compound & symmetry & system & functional & result \\
\hline
Tl4SbPBi2 & I-4 & - & DFT (r2SCAN) & volume per atom 36 Å³ per atom \\
BaSnHgO$_{2}$Cl$_{2}$ & Cm, no. 8 & - & MACE-MPA-0 (machine-learned potential) & incompressibility 29 GPa \\
MnTiF6 & Fm-3m & +2% uniaxial strain along [111], other dimensions held & hybrid DFT (HSE06) & net magnetization 0.6 μ_B/atom \\
Pb2SeTe & Pmm2 & - & WC & ΔE$_{f}$ -0.4 eV/atom \\